First-principles data

Compound & Symmetry & Case & Functional & Remark & Segregation energy at the site closest to the fault plane (negative = bound) [eV] & Segregation energy to the near-fault site favored by r2SCAN, though not by this method, with negative values indicating binding [eV] \\
\hline
Ru (ruthenium) & Fm$\bar{3}$m & Cr_Ru at the ISF on the (111) plane & RPBE on r2SCAN geometries & not checked against measurements; this method finds another magnetic state & -0.127 & -0.014 \\